F_O in amorphous In-Ga oxide (In:Ga = 1:5) (in place of an O atom that had three Ga nearest neighbors at 1.84, 1.90 and 1.98 Å) was studied in HSE06 (remark: a learned potential made the glass; not checked against measurements; one site in one model), where its O vacancy filling energy relative to ½F$_2$ (q = +2 empty, q = +1 filled, E$_F$ at the CBM, negative if exothermic) equals -3.66 eV.
Cl_O in amorphous Ga-Zn oxide (Ga:Zn = 1:1) (at an O site with original bond lengths of 1.84 and 1.86 Å (Ga–O) and 1.94 Å (Zn–O)) was studied in HSE06 (remark: a learned potential made the glass; not checked against measurements; one site in one model; includes a lasting rearrangement of the glass), where its O vacancy filling energy relative to ½Cl$_2$ (q = 0 empty, q = +1 filled, E$_F$ at the CBM, negative if exothermic) equals -0.94 eV.